Task: estimate the LDA result for a slab of Si(111) (surface site fractions ⅔ H and ⅓ I, lattice strain −2.3%) (remark: counted from the hydrogen-terminated face).
Answer: added surface stress 0.140 N/m